First-principles data

Ca12HfTi11(BO3)24 in No. 2 | DFT (r2SCAN) | density 3.42 g/cm³ | energy relative to competing phases 5 meV/atom | cohesive energy Ec 6.67 eV atom⁻¹
TlSe-type thallium indium ditelluride | DD-RSH-CAM with spin-orbit coupling | calculated Eg^dir − Eg (DD-RSH-CAM) 0.02 eV
Li3MgPt2 in No. 25 | r2SCAN+rVV10 | elongation of the crystal's equilibrium form 1 | Wulff shape flatness 1.396 | Wulff area fraction of the main facet family 32 % | weighted surface energy γ̄ (Wulff shape) 1.05 J/m2 | E_form (5 nm NP) -0.415 eV atom⁻¹ | degree of sphericity of the equilibrium crystal habit 0.92
CaSmGa in P63/mmc | DFT (r2SCAN) (remark: 4f levels left out) | calculated band-gap energy 0.00 eV
Nb2Se in No. 12 | DFT (r2SCAN) | elongation of the crystal's equilibrium form 1.63 | Wulff shape flatness 1.39 | Wulff area fraction of the main facet family 43 % | weighted surface energy γ̄ (Wulff shape) 1.013 J/m2 | E_form (5 nm NP) -0.449 eV atom⁻¹ | degree of sphericity of the equilibrium crystal habit 0.83
HgZrS2 in No. 2 | vdW-DF3-opt2 | density 5.91 g/cm³ | energy relative to competing phases 24 meV/atom | electronic DOS g(EF) 0.23 per eV per atom
SmZn3P3 in No. 194 | DFT (r2SCAN) | E_f -0.74 eV atom⁻¹
MoIn3Al8Sb12 in P1, (1-11) surface | r2SCAN+rVV10 | surface formation energy 0.77 J/m2